1. Ba2TiPbO6 (space group Amm2), -4.5% uniaxial strain along [100], other dimensions held: MACE-MPA-0+D3(BJ) (machine-learned potential) elastic strain energy 24.78 meV atom⁻¹, uniaxial stress (+ tensile, − compressive) -12.53 GPa
2. wurtzite Si₀.₅Ge₀.₅, +2.4% [112̄0] uniaxial strain: Tersoff (force field) elastic strain energy 5.525 meV atom⁻¹, uniaxial stress (+ tensile, − compressive) 3.474 GPa
3. FeB-type TiSi (space group Pnma), +1.6% biaxial strain in the (010) plane, other dimensions held: PET-MAD-S 1.6 (machine-learned potential) elastic strain energy 7.396 meV atom⁻¹, average in-plane stress (tensile positive) 4.957 GPa
4. orthorhombic ordered Hf₀.₆Zr₀.₂Ti₀.₂N (space group Imm2, no. 44), sheared by +6.75% between the [010] and [100] axes: PET-OMAD-S (machine-learned potential) elastic strain energy 16.20 meV atom⁻¹, stress in shear 6.729 GPa
5. ZrSeTe, free-standing 2D crystal, εyy = +2%, other strain components zero, y in-plane and ⊥ shortest lattice vector: PET-MAD-S 1.6 (machine-learned potential) elastic strain energy 3.190 meV atom⁻¹, uniaxial stress as force per unit width (positive for tension) 1.141 N/m
6. monoclinic ordered Ga₁.₅Al₀.₅O₃ (space group Cm, no. 8), (001) biaxial strain, ε = -1.5%: PBEsol elastic strain energy 5.036 meV atom⁻¹, average in-plane stress (tensile positive) -4.851 GPa
7. rutile stannic oxide, (001) biaxial strain, ε = -1%: MACE-MPA-0 (machine-learned potential) elastic strain energy 2.090 meV atom⁻¹, average in-plane stress (tensile positive) -2.704 GPa
8. orthorhombic Pb₂HfSnO₆ (space group Pmm2, no. 25), (010) biaxial strain, ε = -1%: PBE elastic strain energy 2.391 meV atom⁻¹, average in-plane stress (tensile positive) -2.439 GPa
9. W6Ag (space group Fmmm), +1.6% biaxial strain in the (100) plane, other dimensions held: PBE (remark: doubtful) elastic strain energy 13.80 meV atom⁻¹
10. orthorhombic NbVO₅ (space group Pnma, no. 62), (001) biaxial strain, ε = +3.6%: MACE-MPA-0+D3(BJ) (machine-learned potential) elastic strain energy 19.23 meV atom⁻¹, average in-plane stress (tensile positive) 4.949 GPa
11. monoclinic ordered NiGe₀.₅Si₀.₅ (space group P2₁, no. 4), (001) biaxial strain, ε = +0.5%: PET-MAD-S 1.6 (machine-learned potential) (remark: doubtful: it relaxed to a cell whose proportions differ from the given one's by over 8%) elastic strain energy 0.136 meV atom⁻¹, average in-plane stress (tensile positive) 0.325 GPa
12. Cd₂AsBr, free-standing 2D crystal, εyy = +2.4%, other strain components zero, y in-plane and ⊥ shortest lattice vector: PBE elastic strain energy 2.355 meV atom⁻¹, uniaxial stress as force per unit width (positive for tension) 0.875 N/m